According to r2SCAN+rVV10, HfO2 (polar orthorhombic Pca2₁) doped with Sr on 6.25% of the cation sublattice and charge-balanced by vacancies on 3.12% of O sites (coherent with the (111) plane of the polar phase at 0% biaxial strain, in its own most stable orientation, one SQS supercell (Hf30Sr2O62)) has an average effective coordination number of Sr of 6.1, a mean bond length at Sr sites of 2.446 Å, an average effective coordination number of Hf of 6.5, a mean bond length at Hf sites of 2.124 Å, an average effective coordination number of O of 3.3 and a mean bond length at O sites of 2.127 Å.
According to r2SCAN+rVV10, Hf0.5Zr0.5O2 (polar orthorhombic, Pca2_1) with Sr on 3.12% of cation sites and O-site vacancies of which 1.56% of O sites are compensating and 3.12% uncompensated (cell and ions relaxed to zero stress, single Zr16Hf15SrO61 SQS cell) has an average effective coordination number of Sr of 5.8, a mean bond length at Sr sites of 2.463 Å, an average effective coordination number of Hf of 6.6, a mean bond length at Hf sites of 2.126 Å, an average effective coordination number of Zr of 6.3 and a mean bond length at Zr sites of 2.142 Å.